{"compound": "orthorhombic zinc silicon nitride", "system": "-2% uniaxial strain along [001]", "method": "PBE+D3", "mean electron effective mass [m_e]": 0.34}